compound  space group  case  method  remark  result
Pd₂Pt₂S₄SeTe₃  -  free-standing 2D crystal  RPBE  doubtful: it includes the strain energy of another functional's geometry  mixing energy relative to isostructural PdPtSe₂S₂ and PdPtTe₂S₂ sheets -1.030 meV/atom
CCaO (100) surface  No. 107  7.2 Å thin film  PBEsol  -  workfunction 2.8 eV
Ga3PAs2  Imm2  (010) surface, 6.0 Å film  HSE06@PBE  -  calculated energy gap 1.0 eV
SeTe₂Zn₃  No. 156  -  PBEsol  -  average volume per atom 26 A^3/atom
AlAsBSb  No. 6  -  MACE-MPA-0 (machine-learned potential)  -  incompressibility 75 GPa
ordered Ga₀.₂₅Al₀.₇₅Sb (112̄0) surface  No. 160  8.8 Å thin film  PBE  -  conduction band minimum below the vacuum level 4.0 eV
Pb₄ScTa  No. 22  -  PBE  -  E_form 0.2 eV per atom
HfPtSi  No. 216  Vac_Pt[0], relative to the pure elements, supercell of 24 atoms  PBE  doubtful  formation energy E_f 3.1 eV